First-principles data

At the r²SCAN, with HSE06's ε∞ level, β-MnS shows a highest phonon at Γ with LO-TO splitting of 350 cm⁻¹ and a LO phonon at Γ of 350 cm⁻¹.
According to RPBE, gamma-ClCu has a highest phonon at Γ with LO-TO splitting of 156 cm⁻¹ and a LO phonon at Γ of 156 cm⁻¹. In the lab, it shows a zone-centre LO phonon of 27.2 meV, or 219 cm⁻¹.
According to HSE, Mn3O4 (I41/amd) has a highest phonon at Γ with LO-TO splitting of 724 cm⁻¹.
According to r²SCAN+rVV10, K2SO4 (Pnma) has a highest phonon at Γ with LO-TO splitting of 1190 cm⁻¹.
According to HSE06+D3, Li3NiCoMnO6 (C2) has a highest phonon at Γ with LO-TO splitting of 734 cm⁻¹.
According to HSE, rock-salt INa has a highest phonon at Γ with LO-TO splitting of 168 cm⁻¹ and a LO phonon at Γ of 168 cm⁻¹. As measured, it has a zone-centre LO phonon of 170 cm⁻¹ (NaCl structure, 100 K, inelastic neutron scattering).
At the HSEsol level, orthorhombic ISbSe (Pnma) shows a highest phonon at Γ with LO-TO splitting of 231 cm⁻¹.
At the DFT-LDA level, B1 ClLi shows a highest phonon at Γ with LO-TO splitting of 412 cm⁻¹ and a LO phonon at Γ of 412 cm⁻¹. Measurements on it find a zone-centre LO phonon of 398 cm⁻¹ (derived from TO frequency and measured dielectric constants, Lyddane-Sachs-Teller relation).
According to HSE06+D3, rutile MgF2 (P42/mnm) has a highest phonon at Γ with LO-TO splitting of 631 cm⁻¹.
According to HSE06+D3, YLF (F₄LiY) has a highest phonon at Γ with LO-TO splitting of 598 cm⁻¹.
At the revPBE level, rock-salt SSr (Fm-3m) shows a highest phonon at Γ with LO-TO splitting of 271 cm⁻¹ and a LO phonon at Γ of 271 cm⁻¹. Measurements on SSr (Fm-3m) find a zone-centre LO phonon of 284 cm⁻¹ (NaCl type).
According to revPBE, perovskite FeO₃Y has a highest phonon at Γ with LO-TO splitting of 544 cm⁻¹.
According to r²SCANh, trigonal F₆Li₂Zr has a highest phonon at Γ with LO-TO splitting of 641 cm⁻¹.
At the HSE level, tetragonal Na₃S₄Sb (P-42₁c) shows a highest phonon at Γ with LO-TO splitting of 412 cm⁻¹.
According to r²SCAN, CsCl-type BrTl has a highest phonon at Γ with LO-TO splitting of 109 cm⁻¹ and a LO phonon at Γ of 109 cm⁻¹. Experiment gives it a zone-centre LO phonon of 101 cm⁻¹ (infrared reflectivity oscillator fit).
At the PBE0 level, anatase O₂Ti (I4₁/amd) shows a highest phonon at Γ with LO-TO splitting of 888 cm⁻¹.
According to DFT-LDA, 1T-VSe2 (P-3m1) (remark: the same as without the splitting, since it is a metal in LDA) has a highest phonon at Γ with LO-TO splitting of 363 cm⁻¹.
At the r²SCAN+rVV10 level, B1 PbTe shows a highest phonon at Γ with LO-TO splitting of 119 cm⁻¹ and a LO phonon at Γ of 119 cm⁻¹. Experiment gives it a zone-centre LO phonon of 114 cm⁻¹ (NaCl type, 300 K).
At the GGA-PBEsol level, chalcopyrite GeP₂Zn shows a highest phonon at Γ with LO-TO splitting of 393 cm⁻¹.
At the revPBE level, monoclinic Na₂O₇Ti₃ (P2₁/m) shows a highest phonon at Γ with LO-TO splitting of 895 cm⁻¹.
At the r²SCAN+D4 level, wurtzite BeO (P63mc) shows a highest phonon at Γ with LO-TO splitting of 1119 cm⁻¹. Measurements on it find a zone-centre LO phonon of 32.7 THz, or 1090 cm⁻¹.
According to HSE06+D3, gamma-CuBr (F-43m) has a highest phonon at Γ with LO-TO splitting of 175 cm⁻¹ and a LO phonon at Γ of 175 cm⁻¹. When it is measured, the zone-centre LO phonon is 169 cm⁻¹ (from spacing of broad-band emission structure, low temperature, luminescence phonon structure).
At the DFT-LDA level, rock-salt CaO (Fm-3m) shows a highest phonon at Γ with LO-TO splitting of 569 cm⁻¹ and a LO phonon at Γ of 569 cm⁻¹. Experiment gives it a zone-centre LO phonon of 587 cm⁻¹ (NaCl type, infrared reflection analysis).
At the PBE+D3 level, AlTi4N3 (P63/mmc) (remark: the same as without the splitting, since it is a metal in PBE+D3) shows a highest phonon at Γ with LO-TO splitting of 625 cm⁻¹.
At the r²SCAN level, AlC₃Ta₄ MAX phase (remark: the same as without the splitting, since it is a metal in r²SCAN) shows a highest phonon at Γ with LO-TO splitting of 714 cm⁻¹.
According to r²SCAN0, ordered chalcopyrite P₂SnZn has a highest phonon at Γ with LO-TO splitting of 379 cm⁻¹.
According to HSEsol, AlN has a highest phonon at Γ with LO-TO splitting of 940 cm⁻¹. In the lab, AlN (P63mc) shows a zone-centre LO phonon of 916 cm⁻¹ (wurtzite, E1).
According to r²SCAN+D4, normal spinel Al₂MgO₄ has a highest phonon at Γ with LO-TO splitting of 861 cm⁻¹.
At the PBE+U level, monoclinic BiMnO₃ (C2/c) shows a highest phonon at Γ with LO-TO splitting of 581 cm⁻¹.
According to PBEsol, harmonic, on the crystal relaxed again in that, double perovskite Cs2NaFeCl6 (Fm-3m) has a highest phonon at Γ with LO-TO splitting of 287 cm⁻¹.
At the PBEsol, harmonic, on the crystal relaxed again in that level, cubic Co₃O₄ (Fd-3m) shows a highest phonon at Γ with LO-TO splitting of 643 cm⁻¹.
At the RPBE level, hexagonal BaMnO₃ (P6₃mc) shows a highest phonon at Γ with LO-TO splitting of 634 cm⁻¹.